Q: What does r²SCAN give for an O atom (bonded to 3 In; 3.24 Å from the defect) at interstitial H (charge -1; as H on metal; nearest metals In at 1.7 Å, Zn at 2.8 Å, In at 3.1 Å, Ga at 3.2 Å and Ga at 3.2 Å) in amorphous In-Ga-Zn oxide (In:Ga:Zn = 3:2:1) (remark: such values missed their lab check; a learned potential made the glass; usually not the lowest form at this charge)?
A: The quadrupole coupling C_Q of ¹⁷O is 4.88 MHz and the field-gradient asymmetry η is 0.50.

Q: What does HSE give for F on O's site in amorphous Ga2O3 (at an O site originally bonded to Ga at 1.86 Å, Ga at 1.86 Å, Ga at 1.91 Å, Fermi level at the conduction band minimum, against ½F2 and ½O2) (remark: a learned potential made the glass; not checked against measurements; one site in one model)?
A: The formation energy (charge +1) is 0.87 eV.

Task: estimate the r²SCAN+rVV10 result for aminated m-HfO2(001) (3.8 bridging NH2, 3.8 bridging OH per nm²) with adsorbed SiCl4 (molecularly adsorbed at 0.95 per nm²) (remark: not checked against measurements; the surface is metastable, as it has a lower form).
Answer: adsorption energy (negative if bound) -1.37 eV

Q: What does scalar-relativistic PBE0 give for the isolated neutral Zr–Tl diatomic system (collision: head-on, energy: CM frame, electronic state: lowest found) (remark: not checked against measurements; lacks spin-orbit coupling, which matters here)?
A: The distance of closest approach (at 1 eV) is 2.210 Å, the distance of closest approach (at 3 eV) is 2.076 Å, the distance of closest approach (at 10 eV) is 1.831 Å, the distance of closest approach (at 30 eV) is 1.556 Å and the distance of closest approach (at 100 eV) is 1.244 Å.